According to mBEEF, Pb3Ti2O5F4 (I4/mmm) (under 16 GPa) has a theoretical band gap of 2.26 eV.
According to DFT-r2SCAN, AgCuPS4 (I-4) (+0.75% biaxial strain in the (001) plane) has a volume of 21.6 Å³/atom.
According to rSCAN, Pt2Ir3Al5 (P4/mmm) has a density of states within about 0.2 eV of the Fermi level of 0.205 states/eV per atom.
According to GW (G0W0 from HSE06), CdZrSi2O7 (C2) has a theoretical band gap of 6.39 eV.